{"formula": "(010) Ni2CuAl4 surface", "sg": "Amm2, orthorhombic", "case": "d_slab = 6.9 Å", "xc": "PBEsol", "theoretical VBM–CBM gap [eV]": 0.0}
{"formula": "α-TeO2", "xc": "HSE03", "theoretical VBM–CBM gap [eV]": 3.9, "experiment": "optical gap 3.5 eV"}
{"formula": "(010) YHfNi2Al4 surface", "sg": "Amm2, orthorhombic", "case": "d_slab = 10.1 Å", "xc": "PBEsol", "theoretical VBM–CBM gap [eV]": 0.0}
{"formula": "ScSiTe3", "sg": "P-31m", "case": "sheet, 1 layer", "xc": "r²SCAN+rVV10", "theoretical VBM–CBM gap [eV]": 0.9}